Simulation summary

[PBE0-D3(BJ)//ωB97X-D3(BJ)] reaction CFCl(g) → CF(g) + Cl(g) (remark: not checked against measurements): bond dissociation energy at 0 K = 3.46 eV
[HSE06] diamond-cubic Ge [Fd-3m], Cu on Ge's site, net spin 2 μB at charge -1 and 1 μB at charge -2 (remark: the spin is unsure; from an extrapolated curve; such barriers missed their lab check, and real ones can be far lower): Eb,n (classical, CC diagram, q = -1 before capture) = 0.30 eV, height of the crossing point above the initial-state minimum in the configuration coordinate diagram, hole capture at q = -2 = 0.87 eV